Calculated properties

## CaF2-type NiSi$_2$, J ⟂ [110] within the (001) surface plane, single crystal, Fuchs-Sondheimer-type diffuse surfaces with p = 0
r2SCAN + a Boltzmann size-effect model results
remark: not checked against measurements; its bulk resistivity comes from a calculation that missed its lab check
square-wire resistivity at 295 K (5 nm wide): 43.3 μΩ cm
square-wire resistivity at 295 K (10 nm wide): 27.1 μΩ cm
square-wire resistivity at 295 K (20 nm wide): 19.0 μΩ cm

## Cu$_2$Al$_3$ [P$\bar{3}$m1], orientation-averaged, single crystal, diffuse surface scattering (p = 0)
PBEsol + a Boltzmann size-effect model results
remark: not checked against measurements; its bulk resistivity comes from a calculation that missed its lab check
square-wire resistivity at 295 K (5 nm wide): 33.8 μΩ cm
square-wire resistivity at 295 K (10 nm wide): 20.6 μΩ cm
square-wire resistivity at 295 K (20 nm wide): 13.8 μΩ cm
square-wire resistivity at 295 K (50 nm wide): 9.76 μΩ cm

## Al4Ca [I4/mmm], (100) top surface, current along [010], single crystal with fully diffuse surfaces
r2SCAN + a Boltzmann size-effect model results
remark: not checked against measurements; its bulk resistivity comes from a calculation that missed its lab check
square-wire resistivity at 295 K (5 nm wide): 43.7 μΩ cm
square-wire resistivity at 295 K (10 nm wide): 30.6 μΩ cm
square-wire resistivity at 295 K (20 nm wide): 24.0 μΩ cm

## CaNi$_2$Si [P6$_3$/mmc], single-crystalline, (10$\bar{1}$0) top surface, I ∥ [$\bar{1}$2$\bar{1}$0], specularity parameter p = 0 at all surfaces
r2SCAN + a Boltzmann size-effect model results
remark: not checked against measurements; its bulk resistivity comes from a calculation that missed its lab check
square-wire resistivity at 295 K (5 nm wide): 20.6 μΩ cm
square-wire resistivity at 295 K (10 nm wide): 14.3 μΩ cm
square-wire resistivity at 295 K (20 nm wide): 11.2 μΩ cm